Computed values

r2SCAN+rVV10 predicts that the band of the bend of OH bonded to Si (the higher in wavenumber of 2 such; one mode per cell) at the reacting site after the step O-H* + O-Hf(OH)3* → (O)2Hf(OH)2* + H2O (earlier: HfCl4 binds at O-H and loses Cl as HCl, then H2O replaces the grafted group's Cl with OH, releasing HCl (three times)) on amorphous SiO2 with 4.1 OH/nm² (1.5 nm² cell) (remark: not checked against measurements; one small patch, and a learned potential made the glass; the product may have lower forms) has an infrared intensity I⊥ (per cell, field perpendicular to the surface plane) of 6.1 km/mol.